Simulation summary

* Zr₅Ru₄Co (space group P4/mmm): DFT (r2SCAN) volume 17.0 Å³ per atom
* GeSi₅ (space group P3m1), uniaxial strain ∥ [112̄0]: +1.2%: DFT (r2SCAN) lattice constant a 3.857 Å, lattice constant c 19.10 Å, density 2.855 g/cm³, mean distance to the nearest neighbour 2.365 Å, shortest distance from Si to its first shell of neighbours 2.359 Å, longest distance from Si to its first shell of neighbours 2.416 Å